First-principles data

HSE06@PBE predicts that Cd6Te5Se (space group Cm) has a theoretical band gap Eg of 1.21 eV.

GGA-PBEsol gives the (1 0 0) facet of Ru4FeIr4 (space group I4/mmm) (8.0 Å thick layer) a magnetization M of 0.27 Bohr magnetons per atom.

BEEF-vdW gives Sc4Cu2GaAl (space group R-3m) a D(E) averaged from about 0.4 eV below to about 0.4 eV above EF of 0.767 states/eV per atom.

GGA-PBEsol gives a neutral Hf antisite on the Rh site in HfRhP (space group P31m) (periodic cell with 27 atoms) a D(E) averaged from about 0.4 eV below to about 0.4 eV above EF of 0.473 states/eV per atom.

GGA-PBEsol predicts that Lu incorporated on the Nb sublattice in InNbO4 (indium niobate) (space group P2/c) (25% Lu doping) has a net μ_spin per cell of 2 Bohr magnetons and a maximum spin magnetic moment on a single atom of 0.296 Bohr magnetons.

r2SCAN meta-GGA predicts that Sr3CaCu2Sb2 (space group P-4m2) has a V/N of 29.0 Å³/atom.

r2SCAN+D3(BJ) predicts that a neutral Hf-site vacancy (next to 4 S and 2 Se) in Hf3TiS2Se6 (space group C2/m) (36-atom host supercell, chemical potentials taken from the elemental phases) has a formation energy E_f of 8.51 eV.

vdW-DF3-opt2 predicts that a two-dimensional crystal of HfSSe (space group Cm) (1 layer thick) has a theoretical Eg (direct) of 0.829 eV.

DFT-LDA gives Pt incorporated on the Ni sublattice (12-fold site) in ZrNi5Si (space group P4/mmm) (on 1 of 20 sublattice sites) (remark: doubtful: it includes the strain energy of another functional's geometry) a substitution energy E_sub of -0.78 eV.

HISS predicts that the (11-20) facet of HgZn3Se4 (space group P3m1) (10.1 Å thick layer) has an ionisation energy of 6.36 eV.

HSE06 hybrid DFT gives the (0 1 0) facet of CdHgZn2Te4 (space group Cm) (8.8 Å thick layer) an electron affinity of 3.52 eV.

optB88-vdW predicts that LaIr2Ge2 (space group P4/nmm) has a D(E) averaged from about 0.2 eV below to about 0.2 eV above EF of 0.575 states/eV per atom.

GGA-PBEsol predicts that Ni2CoRu3Si4 (space group P2/m) has a formation enthalpy of -0.42 eV atom⁻¹.

r2SCAN meta-GGA predicts that Cd incorporated on the Si sublattice in orthorhombic platinum silicide (on 1 of 16 sublattice sites) has a substitution energy E_sub of 0.21 eV.

BEEF-vdW predicts that neutral Ne at an interstitial site in Ca2ScPt7P3 (space group I-4m2) (periodic cell with 26 atoms) has a D(E) averaged from about 0.4 eV below to about 0.4 eV above EF of 0.330 states/eV per atom.

r2SCAN+D3(BJ) predicts that a neutral Zr interstitial in Zr3TaSe7Te (space group Cm) (36-atom cell) has a maximum host-atom displacement Δr_max of 0.378 angstrom.